Calculated properties

Formula & Functional & Remark & Γ_hop per path in the easiest direction at 250 °C [s⁻¹] & Γ_hop per path in the easiest direction at 400 °C [s⁻¹] \\
\hline
Cu/Hf(0001) (single adatom) & transition-state theory on RPBE with PBEsol's prefactor & the same calculation in r2SCAN+rVV10 missed its lab check on barriers; the slab's magnetism may be an artefact; only a scale, as the barrier is under 3 kT & 1.3e+11 & 2.4e+11 \\